## ZrIr₂Cu [P4/mmm]
PET-OMat-S (machine-learned potential) results
formation energy: -0.56 eV/atom